Simulation summary

At the r²SCAN molecular dynamics level, one impact of a neutral 75 eV Ar atom on fluorinated monoclinic HfO2(-111), with 18.3 F per nm² (incident along the normal, aimed at a point 0.1 Å from the highest Hf atom, on a line that passes 0.54 Å from F 1.8 Å above the top and 0.10 Å from Hf at the top, slab at 0 K) (remark: one trajectory, not a mean) shows a maximum F recoil energy in the slab of 36.66 eV. According to harmonic transition-state theory on RPBE//rev-vdW-DF2, the reaction Rh(EtCp)(CO)2* → Rh(EtCp)(CO)* + CO* on Rh(111) precovered with 10.2 O per nm² (1.57 nm² cell) (remark: may be too fast, as any rise to the separated fragments isn't counted) has a log10(sr) at 300 °C, with sr the reactive sticking coefficient without blocking by the layer of -11.3. At the DD-RSH-CAM level, platinum on the zinc site in zincblende zinc telluride shows a highest stable charge state of 1 e and a q_min (lowest stable charge state) of -2 e. According to HSE06 on r²SCAN geometries, a Ga atom (with a share of the trapped electrons; neighbours O at 1.92, 2.02 and 2.03 Å; nearest metal Zn at 2.49 Å; 3.87 Å from the defect) at an O vacancy holding one H (charge -1; as H on metal; the missing O was bonded to 2 Ga and 1 Zn; nearest metals Ga at 1.7 Å, Zn at 2.0 Å, Ga at 2.5 Å, Zn at 3.0 Å and Ga at 3.1 Å) in amorphous Ga-Zn mixed oxide with a molar Ga-to-Zn ratio of 2:1 (remark: such values missed their lab check; a learned potential made the glass; metals trap two of the electrons) has a nuclear quadrupole coupling constant C_Q of ⁷¹Ga of -33.1 MHz and an electric field gradient asymmetry parameter of 0.51. According to CCSD(T)//ωB97X-D3(BJ), the gas-phase DEA channel In(SiCl3)Cl2 + e⁻ → InCl2 + SiCl3⁻ (remark: not checked against measurements) has a 0 K thermochemical threshold energy of -0.35 eV. According to LAK on r²SCAN geometries, an O atom (neighbours Ga at 1.81 Å (which has 3 O), Ga at 2.08 Å (5 O), In at 2.12 Å (5 O); 2.86 Å from the defect) at an O vacancy with one H 2.3 Å away (charge 0; as H on metal; the missing O was bonded to 2 In and 1 Ga; the metals nearest to the vacant site are Ga at 1.6 Å, In at 1.9 Å, In at 3.3 Å, In at 3.4 Å and Ga at 3.6 Å) in amorphous phase of In-Ga-Zn-O with 2:3:1 cation stoichiometry (remark: not checked against measurements; a learned potential made the glass; this form is never the stable one in HSE06) has an isotropic component of the ¹⁷O hyperfine tensor of -54.8 MHz, a smallest-magnitude ¹⁷O A-tensor principal component of -37.4 MHz, a ¹⁷O hyperfine tensor eigenvalue of second-largest magnitude of -38.1 MHz and a principal ¹⁷O hyperfine coupling constant of largest magnitude of -88.8 MHz. At the HSE06 on r²SCAN geometries level, Pb on Si's site at the perfect screw dislocation in Si (Fd-3m) (Burgers vector 1/2⟨110⟩, line along ⟨110⟩, core structure: glide set, reconstructed with a double period, one defect per 15.4 Å of line) (remark: not checked against measurements) shows a lowest-formation-energy charge state in the dislocation core, EF at midgap of 0.00 e and a thermodynamically stable defect charge state in bulk, midgap Fermi level of 0.00 e. At the ωB97M-V//ωB97X-D3(BJ) level, the gas-phase formation of WOClF3 and SiCl3F from WOF4 and SiCl4 via ligand exchange (remark: not checked against measurements; part of the path wasn't followed, so the barrier may be higher) shows an enthalpy of the singlet transition state relative to the separated reactants at 298 K of 67.4 kJ mol⁻¹.